When Si at the Σ11 (332)[1-10] symmetric tilt grain boundary in bcc W (most stable interstitial site, one solute atom per 0.94 nm²) is calculated with r²SCAN (remark: this method missed its lab check), the energy change on moving the solute from a substitutional site in bulk W to the segregation site is -0.69 eV.